Calculated properties

| Formula | Symmetry | System | Theory | Remark | Result | observed |
|---|---|---|---|---|---|---|
| Si7CGe6 | R3 | Al substituting for Si (site 2 of 3), 1 in 14 | PBEsol | - | theoretical widest band gap in the vicinity of the Fermi level 0.372 eV; theoretical energy gap between occupied and unoccupied states 0.000 eV | - |
| Ba<sub>3</sub>W<sub>2</sub>O<sub>9</sub> | R-3c, No. 167 | Re substituting for W, 1 out of 4 | HSE06 | - | theoretical widest band gap in the vicinity of the Fermi level 2.482 eV; theoretical energy gap between occupied and unoccupied states 1.533 eV; net μ<sub>spin</sub> per cell 1 Bohr magnetons; largest single-site spin moment (m<sub>max</sub>) 0.698 Bohr magnetons | - |
| SnTeS4 | Pmn21 | Bi substituting for Te, 1 in 4 | LDA | doubtful: the moment doesn't fit the electron count, so bands are partly filled on this k-mesh | theoretical widest band gap in the vicinity of the Fermi level 0.286 eV; theoretical energy gap between occupied and unoccupied states 0.000 eV | - |
| alpha-AgGaO2 | R-3m | W substituting for Ga, 1 in 7 | HSE06 | doubtful: the moment doesn't fit the electron count, so bands are partly filled on this k-mesh | theoretical widest band gap in the vicinity of the Fermi level 1.872 eV; theoretical energy gap between occupied and unoccupied states 0.000 eV; net μ<sub>spin</sub> per cell 2.748 Bohr magnetons; largest single-site spin moment (m<sub>max</sub>) 1.966 Bohr magnetons | undoped AgGaO2 (α, delafossite, R-3m): band gap = 2.38 eV |
| CaBi<sub>2</sub>SnO<sub>6</sub> | R3, No. 146 | Cl substituting for O (4-fold site), 1 out of 18 | HSE06 | - | theoretical widest band gap in the vicinity of the Fermi level 2.675 eV; theoretical energy gap between occupied and unoccupied states 0.000 eV | - |
| ordered Hf<sub>0.25</sub>Zr<sub>0.75</sub>Se<sub>2</sub> | R-3m, No. 166 | - | DD-PBE0 | - | theoretical widest band gap in the vicinity of the Fermi level 0.757 eV; theoretical energy gap between occupied and unoccupied states 0.757 eV | - |
| Rb<sub>2</sub>NaInF<sub>6</sub> | Fm-3m, No. 225 | Mn substituting for Na, 1 out of 4 | r²SCAN+rVV10 | doubtful: the moment doesn't fit the electron count, so bands are partly filled on this k-mesh | theoretical widest band gap in the vicinity of the Fermi level 2.836 eV; theoretical energy gap between occupied and unoccupied states 0.000 eV | - |
| Cd<sub>4</sub>GeSiO<sub>8</sub> | P2/m, No. 10 | neutral vacancy on the O sublattice (next to 1 Si), simulation box of 28 atoms | GW (G₀W₀@r²SCAN) | doubtful | theoretical widest band gap in the vicinity of the Fermi level 0.755 eV | - |
| KNaS | Pnma, No. 62 | Se substituting for S, 1 out of 8 | HSEsol | - | theoretical widest band gap in the vicinity of the Fermi level 3.517 eV; theoretical energy gap between occupied and unoccupied states 3.517 eV | - |
| Bi<sub>2</sub>Ge<sub>3</sub>O<sub>9</sub> | P6<sub>3</sub>/m, No. 176 | Se substituting for O (next to 1 Ge), 1 out of 18 | TASK | - | theoretical widest band gap in the vicinity of the Fermi level 4.221 eV; theoretical energy gap between occupied and unoccupied states 4.221 eV | - |
| SrZrO<sub>3</sub> | Pnma, No. 62 | Mg substituting for Sr, 1 out of 8 | HSE06 | - | theoretical widest band gap in the vicinity of the Fermi level 5.463 eV; theoretical energy gap between occupied and unoccupied states 5.463 eV | - |
| Hg<sub>3</sub>Zn<sub>4</sub>Te<sub>7</sub> | P1, No. 1 | - | r2SCAN | - | theoretical widest band gap in the vicinity of the Fermi level 0.588 eV; theoretical energy gap between occupied and unoccupied states 0.588 eV | - |